Simulation summary

compound  symmetry  case  method  result  observed
galena (PbS)  Fm-3m  (001) surface plane, 14.7 Å film  HSE06@PBE  EA 3.37 eV  PbS (Fm-3m): electron affinity = 4.6 eV (300 K)
Pd5PtZnAl  P4/mmm  -  PET-OMat-S (machine-learned potential)  V/N 14.9 Å³/atom  -